Calculated properties

Compound; Symmetry; System; Method; Remark; Result
nickel orthosilicate spinel; -; H dopant on an O site (H_{O}), x_H = 12.5%; HSE06 hybrid DFT; -; "lattice constant a 8.128 Å; mean distance from the doped site to its nearest neighbour 1.474 Å; change in volume per atom 2.460 %"
Pd3 S4; Fd-3m; -; r2SCAN meta-GGA; -; lattice constant a 10.04 Å
Al2 Ba1 Bi2 O7; R32; Cd dopant on an Al site (Cd_{Al}), x_Cd = 25%; HSE06 hybrid DFT; -; "lattice constant a 5.586 Å; lattice constant c 24.16 Å; mean distance from the doped site to its 4 nearest neighbours 2.168 Å; change in volume per atom 2.505 %"
Ba1 F1 O2; R3m; -; r2SCAN meta-GGA; -; "lattice constant a 4.768 Å; lattice constant c 9.457 Å"
Ge2 N2 O1; Cmc21; Au dopant on a Ge site (Au_{Ge}), 1-in-12 replacement; r2SCAN meta-GGA; -; "lattice constant a 9.389 Å; lattice constant b 5.795 Å; lattice constant c 5.141 Å; mean distance from the doped site to its 4 nearest neighbours 2.055 Å; change in volume per atom 1.160 %"
Cl6 Cr1 Na3; P-31c; S dopant on a Cl site (S_{Cl}), 1-in-24 replacement; r2SCAN meta-GGA; doubtful; "lattice constant a 6.797 Å; lattice constant c 12.09 Å; mean distance from the doped site to its nearest neighbour 2.239 Å; change in volume per atom 0.339 %"
Bi1 Se4 Tl5; C2/m; -; DFT (PBEsol); -; "lattice constant a 18.48 Å; lattice constant b 4.302 Å; lattice constant c 8.333 Å; density 8.538 g/cm³; mean distance to the nearest neighbour 2.964 Å; β of the conventional cell 114.7 °"
Co2AlSi2; P-3m1; -; r2SCAN meta-GGA; -; "lattice constant a 3.893 Å; lattice constant c 4.583 Å; density 5.548 g/cm³; mean distance to the nearest neighbour 2.271 Å; shortest distance between two atoms 2.246 Å"
tetragonal lanthanum vanadate; I41/amd; K dopant on a La site (K_{La}), 1-in-6 replacement; DFT (PBEsol); -; "lattice constant a 7.465 Å; lattice constant c 6.541 Å; mean distance from the doped site to its 8 nearest neighbours 2.620 Å; change in volume per atom 1.708 %"
Ga1 Ti2 Zn1; P4/mmm; Sn dopant on a Ga site (Sn_{Ga}), 1-in-8 replacement; r2SCAN meta-GGA; -; "lattice constant a 3.997 Å; lattice constant c 3.888 Å; mean distance from the doped site to its 12 nearest neighbours 2.852 Å; change in volume per atom 1.447 %"
Ga1 Nb3 Ru4; R-3m; Pd dopant on a Ru site (Pd_{Ru}) (next to 3 Ga, 5 Nb and 6 Ru), x_Pd = 3.57%; r2SCAN meta-GGA; -; "lattice constant a 4.394 Å; lattice constant c 21.92 Å; mean distance from the doped site to its 14 nearest neighbours 2.920 Å; change in volume per atom 0.729 %"
Sr2Pt4GeSb3; P-4m2; -; r2SCAN meta-GGA; -; "lattice constant a 4.629 Å; lattice constant c 10.49 Å; density 10.30 g/cm³; mean distance to the nearest neighbour 2.814 Å; mean distance from Sr to its 18 nearest neighbours 3.559 Å"